monoclinic HfO2 (P21/c), Rh on Hf's site, charge 0, spin 1/2, about C1 symmetry, nucleus: Rh with 6 O at 1.91 to 2.17 Å, part of the defect and with the most spin by HSE (remark: transition-metal guests' couplings missed their lab check; the orbital term is left out, and may be large) → smallest-magnitude principal value of the ¹⁰³Rh hyperfine tensor 0.54 MHz, principal component of the ¹⁰³Rh A tensor intermediate in absolute value 35.5 MHz, largest-magnitude principal value of the ¹⁰³Rh hyperfine tensor 81.9 MHz, core-polarization part of the isotropic ¹⁰³Rh hyperfine coupling 15.3 MHz